evGW0@r2SCAN gives C₁₀H₆O₆ (space group C2/c) (under an applied pressure of 1 GPa) a calculated minimum direct band gap of 4.895 eV.

GLLB-SC gives Ba2GeSe4 (space group P21/m) (+2% biaxial strain in the (100) plane) a calculated bandgap energy of 2.90 eV.

GGA-PBEsol gives Cr2PdB2 (space group Immm) (remark: not the ground state; doubtful) a DOS near EF (about ±0.2 eV) of 0.664 states/eV per atom.

r2SCAN+rVV10 gives hexagonal strontium nickelate an electron effective mass of 1.33 m_0.

MACE-MPA-0 (machine-learned potential) gives CuKRb₂Cs₂Sb₂ (space group R3̄m) a G_Hill of 4.55 GPa, a modulus of elasticity (Hill average) of 12.29 GPa, a second-order elastic constant C11 of 24.00 GPa, a second-order elastic constant C12 of 10.31 GPa, a second-order elastic constant C13 of 4.12 GPa and a second-order elastic constant C33 of 38.55 GPa.

PET-MAD-S 1.6 (machine-learned potential) predicts that Zn₈Ge (space group I4/mmm) has a softest optical mode frequency at q = 0 (negative if unstable) of 66.30 1/cm.

HSE06+D3 predicts that C14H24Sn2 (space group C2/m) (on the lattice of C14H24Ge2) has a calculated minimum direct band gap of 5.672 eV and a hole effective mass mh* harmonically averaged over directions of 2.219 m_0.

r²SCAN predicts that ordered InAs₀.₅Sb₀.₅ (space group P4/nmm) (Pmmn before relaxation) has a total energy with respect to the P4/nmm structure of 0.00 meV/atom.

HSE06+D3(BJ) predicts that Sc₂GeI₂ (space group R3̄m) has a calculated bandgap energy of 0.42 eV.

HSEsol predicts that lanthanum diphosphide (space group Fm3̄m) (remark: doubtful: the cell is unstable against strain in DFT) has a second-order elastic constant C11 of -40.22 GPa, a second-order elastic constant C12 of 112.1 GPa and a second-order elastic constant C44 of 24.03 GPa.

r²SCAN predicts that Nb2V2Pt (space group Pm) (Pm order with 52% unlike pairs) has a volume per atom of 15.5 Å³/atom.

HSE predicts that ScMg₃Te₄ (space group Cmmm) (remark: doubtful: it includes the strain energy of another functional's geometry) has an E_form of -1.01 eV per atom.

HSEsol predicts that Al₂Ni₄HfSc (space group P6̄m2) has a bulk modulus of 153 GPa.

GGA-PBEsol gives chalcopyrite CuAlSe2 (space group I-42d) (-1.5% biaxial strain in the (100) plane) an electron effective mass of 0.11 m_0.

GGA-PBEsol predicts that AlIn₃ScN₅ (space group R3m) has a hole effective mass mh* harmonically averaged over directions of 0.486 m_0, a G_Hill of 54.02 GPa, a modulus of elasticity (Hill average) of 144.4 GPa, a second-order elastic constant C11 of 234.6 GPa and a second-order elastic constant C12 of 106.0 GPa.

AFQMC gives CaH₂O₂ (space group P3̄m1) a cohesive energy per atom of 4.457 eV per atom. Experimentally, it has a cohesive energy of 2097.9 kJ/mol (298.15 K, enthalpy of atomisation at 298 K).